Simulation summary

crystal; space group; system; theory; remark; result
MgHfBr6; P-31c; (11-24) surface; r2SCAN+rVV10; -; surface formation energy 0.24 J/m^2
cobalt aluminum tungsten oxide CoAl7W8O32; No. 8; -; r2SCAN+U; -; "theoretical density 7.79 g/cm³; energy relative to the most stable decomposition products 30 meV per atom"
HfZr2N4; Pnma; -; r²SCAN; -; "theoretical density 8.16 g/cm³; energy relative to the most stable decomposition products 16 meV per atom; E_coh per atom 7.09 eV/atom"
Zn2TeS; Cm; -; HSE; -; calculated direct band gap 2.11 eV
Ca16Ge16PN31(10-1); No. 5; -; r²SCAN; -; surface formation energy 2.02 J/m^2
ordered Mg0.5Cd0.5GeAs2; No. 82; Cu_i defect; a hydrogen-like model (on r2SCAN+rVV10's band mass); a hydrogen-like estimate; "donor transition level below the conduction band minimum 0.01 eV; deepest defect transition level, from the nearer of the VBM and CBM 0.01 eV"
BaAg2MnV2O8; No. 147; -; HSE06+D3; -; "calculated direct band gap 3.56 eV; theoretical density 5.58 g/cm³; energy relative to the most stable decomposition products 18 meV per atom"
ScTi3N4; Pm-3m; -; r2SCAN+rVV10; -; "theoretical density 5.16 g/cm³; energy relative to the most stable decomposition products 34 meV per atom; E_coh per atom 6.82 eV/atom; density of states at the Fermi level 0.38 per eV per atom"
Mo26Ag; Im-3m; no spin; r²SCAN; -; V/N 15.7 Å³ per atom
Cu2ZnGeTe2S2; C2; -; HSE; -; "calculated direct band gap 0.93 eV; calculated band gap including spin-orbit coupling 0.73 eV"
cadmium tungsten selenide Cd31WSe32; No. 221; -; r²SCAN; the magnetic order is undecided; net magnetization 0.00 μ_B/atom
Bi24Ga7AsO48; No. 8; -; r2SCANh; -; V/N 15.7 Å³ per atom